First-principles data

splitting of an adsorbed SiC species into atomic C and atomic Si, both adsorbed on Ru(0001) by RPBE//rev-vdW-DF2 (remark: not checked against measurements) -> energy of reaction with all species adsorbed separately -0.24 eV
(110) surface of molybdenum carrying 8.0 F per nm² on the terrace, etch step *MoF4 + *F → MoF5(g) (the Mo is an adatom, and takes F from the terrace), in-plane supercell area: 1.12 nm2 by r2SCAN+rVV10 (remark: not checked against measurements; the product is barely a minimum) -> ΔE to the adsorbed final state, prior to desorption 0.65 eV